Computed values

Formula & Case & Theory & Remark & Length of the shortest silicon–cobalt bond [Å] & Longest Si–Co bond length [Å] & Minimum bond distance r_min(Si–Si) [Å] & Longest Si–Si bond length [Å] & Si(surface)-Br(adsorbate) bond distance [Å] \\
\hline
clean CoSi2(111) with the surface stacking sequence Si/Co/Si & surface Si atom (bonded to 3 Co and 3 Si, and to Br of the adsorbate; level with the adsorbate-free surface's top heavy atom; one of 2 alike) beside reacted Br2 (split into 2 × Br (on Co and Si)), 0.91 nm⁻² coverage & r2SCAN+rVV10 & other products may be lower & 2.22 & 2.33 & 2.56 & 2.61 & 2.36 \\